compound  case  functional  remark  ΔE_a,app (covered − clean), with gas-phase reference states [eV]
conversion of adsorbed N₂O to adsorbed N₂ plus adsorbed oxygen on Ru(0001) covered beforehand by 1.3 COD per nm²  1.59 nm² cell, cod: 1,5-cyclooctadiene  RPBE//rev-vdW-DF2  the clean surface's value is doubtful; the clean surface's cell may differ in width  0.00